Task: estimate the DFT (LDA) result for SrCa2Se3 (P-3m1).
Answer: volume per atom 25.8 A^3/atom

Q: What does r2SCAN+SOC give for the W-Rh compound W3Rh5 (Amm2)?
A: The volume per atom is 14.4 A^3/atom.

Q: What does PET-OMat-S+D3(BJ) (machine-learned potential) give for Sr2TeCl2 (P-3m1)?
A: The volume per atom is 31.4 A^3/atom.

Q: What does hybrid DFT (HSE06) give for ordered Hf0.5Ti0.5NiW (Imm2)?
A: The volume per atom is 15.4 A^3/atom.